Computed values

compound  case  method  nearest-neighbour Si–Mo spacing (minimum) [Å]  Q<sub>Bader</sub> of solute Si [e]  expansion normal to the boundary relative to the clean boundary [Å]
Si at the Σ3 (112) coherent twin (symmetric tilt about [1-10]) in bcc Mo  on Mo sites, solute coverage 1.37 atoms/nm²  DFT (r2SCAN)  2.65  -0.58  -0.04